Zr3AlN (space group Cmcm) by r2SCAN+rVV10 => average volume per atom 17.4 Å³ per atom